DFT results

With DFT-r2SCAN, we obtain for Co diffusion along the [1-100] symmetric tilt boundary with a (11-21) boundary plane in hcp Ru (remark: this method missed its lab check) a relative energy of substitutional Co, referenced to the most stable Co state there of 0.00 eV and a relative energy of the substitutional Co–vacancy pair on Ru sites, referenced to the most stable Co state there of 1.81 eV.